Simulation summary

With HSE, we obtain for the (01-12) facet of MoGaF6 (R-3, No. 148) (F-terminated, with 2 F beneath, from the bulk band edges) an E_vac − E_CBM of 4.33 eV.
With HSE, we obtain for the (001) facet of Ca4GeN4 (P21/c, No. 14) (Ca-terminated, with N beneath, from the bulk band edges) an E_vac − E_CBM of 0.13 eV.
With r²SCAN, we obtain for the (001) facet of Co2Sr5N4 (P4/ncc, No. 130) (terminated by 4 Sr, with 4 N beneath, from the bulk band edges) (remark: The ionisation energy lies outside the usual range, so it may be wrong) an E_vac − E_CBM of 1.13 eV.
Calculations on the (110) facet of Ru2Y2O7 (Fd-3m, No. 227) (terminated by half a layer of O, with half a layer of YRu, half a layer of O and YRuO3 beneath, from the bulk band edges) with HSE yield an E_vac − E_CBM of 3.73 eV.